Computed values

At the PET-OMAD-S (machine-learned potential) level, a neutral missing lithium atom (12-fold site) in Li15Si4 (space group #220) (38-atom cell, Li-rich) shows an energy of formation of 1.3 eV.
At the MACE-MPA-0 (machine-learned potential) level, a neutral missing tellurium atom (site 2 of 2) in In4Te2SeS (space group #156) (32-atom cell, from the pure elements) (remark: doubtful: it includes the strain energy of another functional's geometry) shows an energy of formation of 1.4 eV.
According to MACE-MPA-0 (machine-learned potential), a neutral Cd-on-Na antisite (site 1 of 2) in Na3Li3CdBr8 (space group C2/m) (30-atom cell, from the pure elements) has an energy of formation of 2.3 eV.
At the r2SCAN level, a neutral missing indium atom (site 2 of 4) in In4GaAs5 (space group #8) (30-atom cell, from the pure elements) (remark: doubtful) shows an energy of formation of 3.7 eV.
At the PBEsol level, a neutral silicon-on-germanium antisite in SnSi3Ge4 (space group #215) (32-atom cell, from the pure elements) shows an energy of formation of 0.0 eV.
According to PBE, a neutral In-on-Sb antisite (site 2 of 2) in In2PSb (space group P3m1) (32-atom cell, from the pure elements) (remark: doubtful) has an energy of formation of 0.9 eV.
According to r2SCAN+rVV10, a neutral O vacancy (4-fold site) in M'-YTaO4 (space group P2/c) (24-atom cell, from the pure elements) has an energy of formation of 6.5 eV.
At the PBE level, a neutral niobium interstitial in NbAs2 (niobium diarsenide) (space group #12) (36-atom cell, As-rich) (remark: doubtful) shows an energy of formation of 3.9 eV.
According to MACE-MPA-0 (machine-learned potential), a neutral germanium-on-tin antisite in SnGeO4 (space group #30) (24-atom cell, from the pure elements) has an energy of formation of 0.4 eV.
At the MACE-MPA-0 (machine-learned potential) level, a neutral Cu-on-Au antisite in AuCuSn2 (space group P-6m2) (32-atom cell, from the pure elements) shows an energy of formation of 0.4 eV.
According to rSCAN, a neutral missing aluminum atom (site 5 of 5) in WMoAl10 (space group #149) (36-atom cell, from the pure elements) (remark: doubtful: it includes the strain energy of another functional's geometry) has an energy of formation of 2.1 eV.
At the PET-OMat-S (machine-learned potential) level, a neutral Cu vacancy (site 2 of 2) in LiCu3 (space group I4/mmm) (32-atom cell, Li-rich) shows an energy of formation of 0.9 eV.
According to r2SCAN, a neutral silicon-on-hafnium antisite (site 2 of 2) in Hf2GeSiO8 (space group #82) (24-atom cell, from the pure elements) (remark: doubtful: it includes the strain energy of another functional's geometry) has an energy of formation of 7.6 eV.
According to PBEsol, a neutral missing zirconium atom in HfZrO4 (HZO) (space group #115) (24-atom cell, from the pure elements) (remark: doubtful: it includes the strain energy of another functional's geometry) has an energy of formation of 16.7 eV.
At the PBE level, a neutral indium interstitial in In4Sb3As (space group #215) (32-atom cell, from the pure elements) (remark: doubtful: it includes the strain energy of another functional's geometry) shows an energy of formation of 1.4 eV.
According to PBE, a neutral aluminum-on-gallium antisite in GaAl2P2As (space group #44) (30-atom cell, from the pure elements) (remark: doubtful: it includes the strain energy of another functional's geometry) has an energy of formation of -0.4 eV.
At the PBE+D3(BJ) level, a neutral S-on-Se antisite (site 3 of 6) in W3MoS2Se6 (space group P3m1) (36-atom cell, from the pure elements) shows an energy of formation of -0.6 eV.
At the PBEsol+D3 level, a neutral Al vacancy (next to 1 As and 3 Sb) in Al2AsSb (space group R3m) (28-atom cell, from the pure elements) (remark: doubtful: it includes the strain energy of another functional's geometry) shows an energy of formation of 2.4 eV.
According to r2SCAN+rVV10, a neutral Ge-on-Sn antisite in SnSiGe2 (space group P-4m2) (32-atom cell, from the pure elements) has an energy of formation of -0.1 eV.
According to PBE, a neutral missing silicon atom in willemite-II silicon nitride (space group #220) (28-atom cell, Si-rich) has an energy of formation of 10.1 eV.
According to MACE-MPA-0 (machine-learned potential), a neutral missing mercury atom in CdHgAsI (space group #160) (28-atom cell, from the pure elements) has an energy of formation of 0.8 eV.
At the PBE level, a neutral phosphorus interstitial in InAlP2 (space group #115) (32-atom cell, from the pure elements) shows an energy of formation of 3.2 eV.
At the r2SCAN level, a neutral missing gallium atom (site 6 of 6) in a sheet of Ga3Te2Se (36-atom cell, from the pure elements) (remark: doubtful: it includes the strain energy of another functional's geometry) shows an energy of formation of 2.9 eV.
According to PW91, a neutral missing antimony atom in K2AgBiSb2 (space group #115) (24-atom cell, from the pure elements) (remark: doubtful: it includes the strain energy of another functional's geometry) has an energy of formation of 0.7 eV.
According to PBEsol, neutral fluorine in an interstitial position in In3GaAl2N6 (space group #156) (36-atom cell, from the pure elements) has an energy of formation of -0.7 eV.
At the PBEsol level, a neutral missing selenium atom (site 2 of 5) in HfZr4Se10 (space group #166) (45-atom cell, from the pure elements) shows an energy of formation of 0.7 eV.
At the PET-OMat-S (machine-learned potential) level, neutral hydrogen in an interstitial position in TiTaSi2 (space group #166) (28-atom cell, from the pure elements) shows an energy of formation of 0.9 eV.
At the LDA level, a neutral Si vacancy (site 2 of 2) in TiSiC2 (space group P3m1) (under -1.5% of biaxial strain in the (0001) plane (on the ordered crystal's own axes), 32-atom cell, from the pure elements) (remark: doubtful: it includes the strain energy of another functional's geometry) shows an energy of formation of 6.4 eV.
According to MACE-MPA-0 (machine-learned potential), a neutral missing aluminum atom in spinel cadmium aluminate (28-atom cell, from the pure elements) has an energy of formation of 10.4 eV.
At the PBE level, a neutral missing oxygen atom (next to 1 Si) in Mg2TiSiO6 (space group #8) (30-atom cell, from the pure elements) shows an energy of formation of 5.7 eV.
According to PBEsol, a neutral missing carbon atom in Nb2CO (space group #166) (28-atom cell, from the pure elements) has an energy of formation of 0.9 eV.
At the PET-OMat-S+D3(BJ) (machine-learned potential) level, a neutral missing nitrogen atom (site 5 of 8) in SnGe2Si3N8 (space group #6) (28-atom cell, from the pure elements) shows an energy of formation of 2.7 eV.